Simulation summary

formula & space group & case & functional & result \\
\hline
AlO & P41212 & - & DFT (r2SCAN) & mean atomic volume 15 A^3/atom \\
tetragonal PbHfSc & P4/nmm & - & vdW-DF-C09 & DOS within ~0.2 eV of E$_F$ 0.630 states/eV per atom \\
monoclinic IrSnSSe$_3$ & Pm & - & rev-vdW-DF2 & calculated bandgap 0.0 eV \\
monoclinic GaBi$_3$S$_3$Te$_3$ & Pm & +1.2% (001) biaxial strain & rev-vdW-DF2 & energy at which optical absorption first reaches 10 per micrometre 1.373 eV; reflectance at 589 nm 53.62 %; refractive index at a wavelength of 589 nm 5.153; extinction coefficient κ (λ = 589 nm) 2.565; refractive index at a wavelength of 193 nm 1.138; extinction coefficient κ (λ = 193 nm) 1.362 \\
rhombohedral AuCd$_6$ & R$\bar{3}$ & using the Cd$_6$Cu cell parameters & SevenNet-l3i5 (machine-learned potential) & elastic constant C$_{44}$ 6.74 GPa; Poisson's ratio from the Hill-averaged bulk and shear moduli 0.424; isotropic aggregate V$_P$ 2.849 km/s; transverse sound velocity v$_t$ of the polycrystalline aggregate 1.036 km/s; Θ$_D$ (elastic) 127.7 K \\
orthorhombic Li$_5$NI$_2$ & Immm & using the Li$_5$NBr$_2$ cell parameters & LAK & m$_e$* 0.41 m_0 \\
Hf2FeN & P63/mmc & - & PBEsol+SOC & DOS within ~0.2 eV of E$_F$ 0.457 states/eV per atom; maximum local spin moment 1.311 μ_B; maximum magnitude of the site-projected orbital moment 0.023 μ_B \\
orthorhombic Hg$_3$TeSe$_2$ & Cmc2$_1$ & uniaxial strain ε = -1% along [001] & DFT-PBEsol & calculated bandgap 0.0 eV \\
MoCd6 & Fm-3m & - & vdW-DF-cx & net magnetic moment μ 0.0 μB per atom \\
Ga2In3N5 & C2/m & - & WC & calculated bandgap 0.3 eV \\
tetragonal W$_5$Si$_3$ & I4/mcm & 6 GPa & optB86b-vdW & DOS within ~0.4 eV of E$_F$ 0.558 states/eV per atom \\
Sr2LiAuIn4 & Amm2 & - & WC & mean atomic volume 25 A^3/atom \\